Relaxed structures from a DFT study of As on Ga's site at the As core of the Frank partial of vacancy type in GaAs (F-43m)

They can include metastable forms and reference structures, such as a clean host or a free molecule. Learned potentials proposed many of the starting structures, and made any amorphous part.

The defect in the dipole's cell (As309Ga307), relaxed in r2SCAN:
616
Lattice="21.3215 -21.2769 -1.8854 20.0624 21.2769 1.9412 0 0 16.0337" pbc="T T T"
As 23.955 -11.877 0.048
Ga 26.274 -11.042 0.028
As 26.285 -8.585 0.034
Ga 28.538 -7.632 0.011
As 33.066 -7.484 0.039
Ga 7.867 -6.618 0.039
As 28.517 -5.221 0.025
Ga 24.015 -4.546 0.042
As 7.914 -4.149 0.027
Ga 30.559 -3.895 0.037
Ga 10.28 -3.59 -0.035
Ga 3.336 -2.956 0.02
As 24.117 -2.112 0.04
Ga 29.554 -1.708 0.035
Ga 26.381 -1.229 0.023
As 3.457 -0.474 0.018
As 37.696 -0.362 0.045
As 19.074 -18.345 0.087
Ga 21.453 -17.58 0.086
As 21.56 -15.117 0.068
Ga 23.917 -14.34 0.055
Ga 16.935 -14.097 0.074
As 16.993 -11.63 0.068
Ga 19.34 -10.947 0.063
Ga 12.428 -10.386 0.076
As 19.377 -8.497 0.061
As 12.444 -7.928 0.088
Ga 21.7 -7.754 0.052
Ga 14.813 -7.376 0.057
Ga 35.266 -6.279 0.055
As 21.714 -5.309 0.053
As 14.851 -4.944 0.059
Ga 17.2 -4.327 0.064
As 35.273 -3.75 0.051
Ga 37.628 -2.859 0.054
As 17.267 -1.91 0.085
Ga 19.583 -1.174 0.065
Ga 12.714 -0.586 0.092
As 12.693 1.752 0.873
Ga 9.459 7.49 1.826
As 7.305 6.172 1.935
As 14.097 7.626 1.941
As 9.534 9.965 1.895
Ga 11.676 11.299 1.924
Ga 27.426 -14.285 2.034
As 27.454 -11.787 2.041
Ga 29.677 -10.648 2.018
As 29.76 -8.183 2.034
Ga 25.148 -7.769 2.041
Ga 31.89 -6.806 2.044
As 25.154 -5.319 2.044
Ga 27.416 -4.398 2.029
As 31.889 -4.293 2.043
As 4.491 -3.826 2.026
Ga 6.877 -3.147 2.027
Ga 34.05 -2.947 2.048
As 27.739 -1.966 2.032
Ga 23.013 -1.248 2.049
As 7.114 -0.638 2
As 34.06 -0.314 2.04
Ga 4.754 0.319 1.994
Ga 38.933 0.45 2.048
Ga 31.875 0.991 2.03
As 23.018 1.18 2.044
Ga 25.322 1.955 2.033
Ga 18.623 2.101 2.041
As 4.813 2.814 1.954
As 32.149 3.477 2.021
Ga 7.174 3.598 2.013
Ga 34.53 4.034 2.022
As 25.316 4.364 2.024
As 18.583 4.53 2.039
Ga 27.656 4.938 2.021
Ga 20.863 5.315 2.024
As 34.642 6.523 2.011
As 27.729 7.372 2.005
As 20.863 7.752 1.993
Ga 30.105 7.878 2.007
Ga 23.175 8.492 1.996
Ga 16.342 8.574 1.972
As 30.124 10.337 1.997
As 23.195 10.934 1.982
As 16.305 11.015 1.955
Ga 25.533 11.62 1.987
Ga 18.611 11.862 1.967
As 25.564 14.067 1.975
As 18.63 14.317 1.956
Ga 20.97 15.103 1.964
As 21.029 17.561 1.954
As 22.626 -18.407 2.099
Ga 17.914 -17.49 2.092
As 25.087 -15.151 2.065
As 18.047 -15.01 2.078
Ga 20.407 -14.277 2.075
As 20.469 -11.813 2.066
As 13.543 -11.323 2.069
Ga 22.806 -11.046 2.056
Ga 15.895 -10.707 2.071
As 22.838 -8.588 2.054
As 15.921 -8.255 2.072
Ga 18.27 -7.619 2.066
As 8.961 -7.543 2.052
Ga 11.309 -6.933 2.062
As 18.301 -5.183 2.07
Ga 20.616 -4.453 2.06
As 11.323 -4.444 2.07
Ga 13.735 -4.095 2.063
As 20.706 -2.016 2.062
As 13.726 -1.696 2.077
Ga 16.113 -1.076 2.079
As 16.376 1.31 2.052
Ga 14.044 5.232 2.144
As 11.618 4.666 2.574
As 13.075 1.483 3.369
As 10.843 6.792 3.715
Ga 12.881 8.234 3.917
As 12.884 10.674 3.933
As 15.14 14.233 3.947
As 17.49 17.591 3.947
As 19.948 20.873 3.942
Ga 26.262 -11.04 4.048
As 26.277 -8.582 4.049
As 12.447 -7.916 4.04
Ga 28.515 -7.598 4.031
As 33.071 -7.49 4.046
As 28.503 -5.198 4.04
Ga 30.557 -3.892 4.045
Ga 3.337 -2.953 4.023
Ga 29.552 -1.706 4.02
Ga 26.383 -1.234 4.047
As 3.474 -0.473 3.994
Ga 1.137 0.395 3.992
As 30.537 0.495 4.039
Ga 35.349 0.511 4.035
As 26.416 1.148 4.047
Ga 15.306 2.127 4.044
As 8.28 2.714 3.99
As 35.599 3.046 4.031
Ga 3.686 3.647 3.99
As 28.739 4.123 4.044
As 21.941 4.458 4.039
Ga 31.124 4.487 4.038
Ga 24.243 5.201 4.045
Ga 17.505 5.369 4.046
As 31.209 6.947 4.016
Ga 33.571 7.491 4.018
As 24.284 7.632 4.002
As 17.467 7.794 3.992
Ga 26.62 8.292 3.988
Ga 19.76 8.6 4
As 26.647 10.726 3.986
As 19.758 11.044 3.978
Ga 29.02 11.272 3.998
Ga 15.122 11.753 3.957
Ga 22.083 11.807 3.984
As 22.119 14.261 3.971
Ga 24.471 14.981 3.98
Ga 17.457 15.121 3.957
Ga 19.857 18.396 3.954
As 19.075 -18.345 4.101
Ga 21.456 -17.583 4.107
As 21.559 -15.12 4.084
Ga 23.914 -14.343 4.075
Ga 16.934 -14.102 4.08
As 23.948 -11.878 4.064
As 16.994 -11.636 4.073
Ga 19.34 -10.948 4.071
Ga 12.435 -10.373 4.057
As 19.379 -8.498 4.068
Ga 21.702 -7.755 4.06
Ga 14.813 -7.355 4.081
Ga 7.865 -6.6 4.055
Ga 35.268 -6.278 4.06
As 21.717 -5.31 4.061
As 14.842 -4.917 4.091
Ga 24.019 -4.547 4.051
Ga 17.196 -4.322 4.075
As 7.909 -4.124 4.054
As 35.273 -3.748 4.05
Ga 37.628 -2.857 4.062
As 24.118 -2.113 4.055
As 17.269 -1.904 4.067
Ga 19.583 -1.164 4.058
Ga 12.703 -0.775 4.144
As 37.696 -0.36 4.051
Ga 8.064 0.266 4.114
As 19.607 1.267 4.094
Ga 21.901 2.023 4.052
As 15.261 4.515 4.095
Ga 10.274 -3.548 4.167
As 11.24 2.866 4.238
As 10.314 -1.104 4.779
Ga 28.625 1.832 4.801
Ga 9.519 7.3 5.816
As 9.586 9.852 5.839
As 7.295 6.149 5.905
As 14.02 7.537 5.948
Ga 11.677 11.286 5.931
Ga 27.462 -14.307 6.05
As 27.47 -11.803 6.042
Ga 29.706 -10.688 5.967
As 29.772 -8.209 6.009
Ga 31.889 -6.803 6.042
As 31.89 -4.288 6.049
As 4.458 -3.84 6.036
As 27.758 -1.962 6.049
As 34.121 -0.345 6.048
Ga 4.625 0.341 6.034
Ga 31.934 0.87 6.04
Ga 25.247 1.915 6.043
As 4.833 2.822 6.026
As 32.146 3.414 6.03
Ga 7.222 3.601 5.976
Ga 34.515 4.025 6.033
As 25.357 4.346 6.031
Ga 27.681 5.071 6.026
Ga 20.846 5.302 6.048
As 34.64 6.515 6.024
As 27.715 7.469 6.012
As 20.876 7.744 6.003
Ga 30.109 7.898 6.014
Ga 16.276 8.523 5.987
Ga 23.185 8.495 6.006
As 30.132 10.353 6.005
As 23.198 10.936 5.99
As 16.288 10.981 5.967
Ga 25.541 11.607 5.996
Ga 18.597 11.847 5.978
As 25.569 14.061 5.987
As 18.623 14.307 5.965
Ga 20.965 15.099 5.971
As 21.029 17.559 5.96
As 22.629 -18.407 6.127
Ga 17.912 -17.489 6.102
As 25.105 -15.148 6.081
As 18.044 -15.008 6.089
Ga 20.403 -14.275 6.086
As 20.467 -11.811 6.077
As 13.532 -11.302 6.074
Ga 22.802 -11.042 6.068
Ga 15.892 -10.72 6.076
As 22.837 -8.584 6.065
As 15.922 -8.274 6.073
Ga 25.146 -7.764 6.055
Ga 18.267 -7.624 6.073
As 8.974 -7.55 6.055
Ga 11.355 -7.055 6.066
As 25.155 -5.314 6.056
As 18.297 -5.189 6.076
As 11.407 -4.621 6.063
Ga 20.611 -4.459 6.066
Ga 27.417 -4.391 6.05
Ga 13.749 -3.993 6.099
Ga 6.824 -3.148 6.053
Ga 34.066 -2.963 6.056
As 20.679 -2.024 6.07
As 13.872 -1.548 6.142
Ga 22.991 -1.258 6.058
Ga 16.23 -1.042 6.092
As 6.891 -0.624 6.08
Ga 38.941 0.449 6.058
As 22.971 1.169 6.056
Ga 18.471 2.115 6.102
As 18.552 4.542 6.08
Ga 14.038 5.113 6.098
As 16.157 1.36 6.176
As 12.307 3.424 6.37
As 10.376 -1.148 7.316
Ga 28.626 1.833 7.273
As 10.711 6.818 7.84
Ga 8.317 0.229 7.942
Ga 12.828 8.179 7.942
As 12.871 10.642 7.939
Ga 28.542 -7.634 8.033
As 28.519 -5.223 8.044
As 7.913 -4.149 8.037
Ga 10.276 -3.581 7.967
Ga 3.339 -2.954 8.044
Ga 26.381 -1.23 8.043
Ga 1.131 0.397 8.036
As 30.536 0.494 8.038
As 26.419 1.151 8.037
As 8.54 2.836 7.977
As 35.598 3.043 8.038
Ga 3.69 3.653 8.022
As 28.738 4.129 8.013
As 21.948 4.455 8.049
Ga 31.123 4.488 8.017
Ga 24.248 5.2 8.02
As 31.208 6.948 8.016
Ga 33.566 7.507 8.021
As 24.281 7.631 8.016
As 17.465 7.783 7.991
Ga 26.619 8.288 8.033
Ga 19.757 8.59 7.997
As 26.644 10.722 8.011
As 19.754 11.036 7.984
Ga 29.014 11.269 8.007
Ga 15.106 11.745 7.962
Ga 22.078 11.8 7.991
As 15.136 14.232 7.954
As 22.109 14.253 7.979
Ga 24.458 14.97 7.984
Ga 17.456 15.122 7.965
As 17.493 17.593 7.956
Ga 19.864 18.4 7.963
As 19.972 20.877 7.954
As 19.07 -18.344 8.112
Ga 21.448 -17.579 8.118
As 21.561 -15.116 8.091
Ga 23.919 -14.334 8.079
Ga 16.933 -14.095 8.091
As 23.956 -11.872 8.07
As 16.992 -11.629 8.084
Ga 26.276 -11.04 8.051
Ga 19.338 -10.945 8.079
Ga 12.427 -10.382 8.089
As 26.287 -8.584 8.054
As 19.377 -8.495 8.077
As 12.442 -7.924 8.096
Ga 21.699 -7.752 8.069
As 33.067 -7.478 8.053
Ga 14.813 -7.378 8.072
Ga 7.866 -6.618 8.055
Ga 35.267 -6.276 8.071
As 21.714 -5.308 8.07
As 14.851 -4.947 8.074
Ga 24.016 -4.544 8.06
Ga 17.2 -4.329 8.085
Ga 30.561 -3.896 8.056
As 35.273 -3.748 8.068
Ga 37.628 -2.858 8.072
As 24.117 -2.111 8.059
As 17.266 -1.913 8.111
Ga 29.555 -1.709 8.052
Ga 19.581 -1.174 8.089
Ga 12.699 -0.586 8.103
As 3.466 -0.471 8.061
As 37.696 -0.361 8.064
Ga 35.349 0.508 8.061
As 19.62 1.256 8.074
Ga 21.909 2.021 8.068
Ga 10.731 4.293 8.08
Ga 17.447 5.356 8.097
Ga 15.004 2.121 8.244
As 15.18 4.522 8.157
As 12.643 1.748 8.887
Ga 9.474 7.529 9.807
As 7.343 6.181 9.948
As 14.092 7.642 9.948
As 9.534 9.992 9.893
Ga 11.68 11.309 9.934
Ga 29.692 -10.663 10.041
Ga 27.419 -4.401 10.048
As 4.499 -3.828 10.043
Ga 6.889 -3.151 10.041
As 27.742 -1.969 10.05
As 7.161 -0.638 10.024
Ga 4.795 0.324 10.028
Ga 31.874 0.991 10.046
As 4.952 2.824 10.012
As 32.146 3.477 10.036
Ga 7.372 3.609 10.005
Ga 34.526 4.035 10.037
As 25.318 4.364 10.043
Ga 27.658 4.938 10.038
As 34.64 6.524 10.027
As 27.73 7.372 10.022
As 20.857 7.747 10.015
Ga 30.105 7.878 10.023
Ga 23.17 8.489 10.016
Ga 16.338 8.576 9.985
As 30.124 10.337 10.012
As 23.192 10.932 10
As 16.305 11.017 9.971
Ga 25.531 11.619 10.004
Ga 18.61 11.863 9.983
As 25.564 14.066 9.991
As 18.631 14.318 9.973
Ga 20.971 15.104 9.982
As 21.032 17.563 9.973
As 22.656 -18.406 10.112
Ga 17.901 -17.489 10.107
As 25.103 -15.148 10.08
As 18.043 -15.009 10.095
Ga 20.403 -14.272 10.091
Ga 27.449 -14.296 10.051
As 20.467 -11.809 10.083
As 27.465 -11.796 10.059
As 13.541 -11.322 10.083
Ga 22.803 -11.041 10.073
Ga 15.893 -10.707 10.088
As 22.838 -8.584 10.07
As 15.92 -8.256 10.088
As 29.765 -8.194 10.055
Ga 25.148 -7.767 10.059
Ga 18.269 -7.621 10.083
As 8.958 -7.55 10.067
Ga 11.306 -6.941 10.073
Ga 31.892 -6.811 10.063
As 25.156 -5.318 10.06
As 18.302 -5.186 10.088
As 11.319 -4.455 10.075
Ga 20.616 -4.455 10.078
As 31.89 -4.297 10.061
Ga 13.731 -4.104 10.077
Ga 34.049 -2.949 10.066
As 20.707 -2.019 10.082
As 13.714 -1.708 10.084
Ga 23.013 -1.25 10.068
Ga 16.097 -1.079 10.098
As 34.058 -0.315 10.056
Ga 38.93 0.451 10.068
As 23.024 1.178 10.069
As 16.291 1.311 10.118
Ga 25.327 1.956 10.053
Ga 18.557 2.095 10.085
As 18.571 4.524 10.081
Ga 20.855 5.308 10.054
Ga 13.998 5.251 10.156
As 11.571 4.718 10.522
As 12.761 1.505 11.4
As 10.847 6.844 11.69
Ga 12.886 8.255 11.93
As 12.886 10.689 11.948
Ga 3.344 -2.956 12.039
Ga 29.554 -1.708 12.038
As 3.483 -0.473 12.007
Ga 1.143 0.398 12.006
Ga 15.063 2.11 12.042
As 8.544 2.62 12.048
As 35.59 3.045 12.047
Ga 3.732 3.65 11.999
As 31.208 6.947 12.032
Ga 33.569 7.493 12.033
As 24.281 7.629 12.02
As 17.441 7.776 12.01
Ga 26.618 8.288 12.005
Ga 19.739 8.586 12.019
As 26.645 10.722 12.002
As 19.748 11.034 11.995
Ga 29.018 11.267 12.014
Ga 15.124 11.757 11.974
Ga 22.075 11.801 12.001
As 15.141 14.236 11.964
As 22.117 14.256 11.988
Ga 24.471 14.977 11.997
Ga 17.458 15.122 11.974
As 17.491 17.591 11.965
Ga 19.858 18.395 11.973
As 19.945 20.872 11.965
As 19.068 -18.346 12.106
Ga 21.445 -17.582 12.102
As 21.559 -15.119 12.093
Ga 23.915 -14.338 12.084
Ga 16.931 -14.101 12.097
As 23.949 -11.875 12.076
As 16.992 -11.635 12.09
Ga 26.265 -11.041 12.061
Ga 19.338 -10.947 12.088
Ga 12.434 -10.375 12.073
As 26.279 -8.583 12.064
As 19.378 -8.498 12.086
As 12.445 -7.919 12.056
Ga 21.701 -7.756 12.077
Ga 28.52 -7.607 12.052
As 33.072 -7.496 12.067
Ga 14.811 -7.359 12.098
Ga 7.857 -6.62 12.071
Ga 35.268 -6.28 12.078
As 21.718 -5.312 12.078
As 28.507 -5.205 12.059
As 14.839 -4.921 12.106
Ga 24.02 -4.548 12.067
Ga 17.194 -4.325 12.092
As 7.898 -4.147 12.072
Ga 30.558 -3.895 12.063
As 35.272 -3.751 12.068
Ga 37.625 -2.859 12.079
As 24.12 -2.115 12.071
As 17.261 -1.908 12.083
Ga 19.576 -1.169 12.074
Ga 26.385 -1.236 12.063
Ga 12.711 -0.783 12.143
As 37.689 -0.362 12.067
As 30.54 0.492 12.056
Ga 35.344 0.509 12.052
As 26.425 1.146 12.062
As 19.595 1.261 12.109
Ga 21.891 2.02 12.067
As 28.741 4.123 12.06
As 15.175 4.501 12.12
As 21.941 4.454 12.061
Ga 31.125 4.487 12.054
Ga 24.243 5.198 12.064
Ga 17.44 5.345 12.072
Ga 10.267 -3.622 12.188
Ga 8.233 0.121 12.152
Ga 11.025 3.087 12.259
As 10.35 -1.202 12.831
Ga 28.631 1.831 12.819
Ga 9.563 7.276 13.834
As 7.329 6.141 13.923
As 9.602 9.831 13.867
Ga 29.716 -10.709 13.993
As 29.776 -8.224 14.031
Ga 4.644 0.341 14.036
As 4.92 2.823 14.007
As 32.144 3.413 14.047
Ga 7.35 3.598 14.023
As 25.362 4.344 14.047
Ga 27.685 5.07 14.043
As 34.638 6.516 14.041
As 13.986 7.5 13.966
As 27.716 7.468 14.029
As 20.866 7.738 14.019
Ga 30.109 7.897 14.031
Ga 16.244 8.503 14.005
Ga 23.177 8.488 14.021
As 30.132 10.35 14.022
As 23.191 10.929 14.007
As 16.277 10.967 13.984
Ga 11.683 11.28 13.954
Ga 25.535 11.596 14.012
Ga 18.587 11.838 13.994
As 25.561 14.049 14.004
As 18.621 14.3 13.981
Ga 20.964 15.095 13.988
As 21.033 17.557 13.976
As 22.616 -18.408 14.104
Ga 17.912 -17.489 14.114
As 25.103 -15.149 14.081
As 18.043 -15.008 14.103
Ga 20.403 -14.276 14.097
Ga 27.463 -14.309 14.065
As 20.467 -11.812 14.091
As 27.471 -11.807 14.052
As 13.531 -11.302 14.092
Ga 22.802 -11.043 14.082
Ga 15.892 -10.72 14.094
As 22.836 -8.585 14.081
As 15.921 -8.274 14.091
Ga 25.146 -7.765 14.069
As 8.972 -7.557 14.074
Ga 18.267 -7.626 14.09
Ga 11.357 -7.073 14.09
Ga 31.889 -6.809 14.062
As 25.155 -5.315 14.072
As 18.297 -5.192 14.092
As 11.408 -4.644 14.097
Ga 20.611 -4.462 14.082
Ga 27.416 -4.391 14.065
As 31.89 -4.292 14.067
Ga 13.746 -4 14.114
As 4.462 -3.844 14.052
Ga 6.829 -3.157 14.074
Ga 34.065 -2.965 14.073
As 20.679 -2.028 14.083
As 27.758 -1.962 14.064
Ga 22.991 -1.262 14.072
Ga 16.218 -1.04 14.103
As 6.909 -0.629 14.086
As 34.12 -0.346 14.066
Ga 38.936 0.449 14.069
Ga 31.935 0.869 14.057
As 22.98 1.165 14.061
As 16.096 1.363 14.138
Ga 25.253 1.913 14.053
Ga 18.425 2.11 14.091
Ga 34.512 4.025 14.051
As 18.53 4.535 14.088
Ga 13.892 5.049 14.111
Ga 20.83 5.296 14.061
As 13.862 -1.555 14.153
As 12.093 3.397 14.414
Ga 28.627 1.834 15.291
As 10.379 -1.155 15.362
As 10.711 6.792 15.906
Ga 8.298 0.222 15.977
Ga 1.124 0.395 16.036
As 19.628 1.256 16.047
Ga 3.671 3.651 15.98
As 28.74 4.129 16.031
Ga 31.124 4.488 16.036
Ga 24.249 5.199 16.031
As 31.208 6.948 16.034
Ga 33.566 7.506 16.039
As 24.281 7.629 16.03
As 17.455 7.78 16.004
Ga 12.83 8.164 15.971
Ga 26.618 8.286 16.049
Ga 19.75 8.588 16.012
As 12.87 10.631 15.965
As 26.642 10.719 16.028
As 19.751 11.033 16
Ga 29.013 11.264 16.025
Ga 15.103 11.74 15.98
Ga 22.075 11.797 16.007
As 15.135 14.227 15.972
As 22.108 14.25 15.996
Ga 24.457 14.966 16.001
Ga 17.454 15.119 15.981
As 17.491 17.59 15.971
Ga 19.863 18.397 15.976
As 19.967 20.875 15.96
As 30.537 0.494 16.056
Ga 35.349 0.509 16.077
As 26.419 1.152 16.051
Ga 21.915 2.02 16.063
As 8.494 2.826 16.089
As 35.598 3.043 16.053
As 15.146 4.518 16.137
As 21.95 4.454 16.055
Ga 17.42 5.354 16.098
Ga 15.037 2.119 16.238
Ga 10.665 4.267 16.186
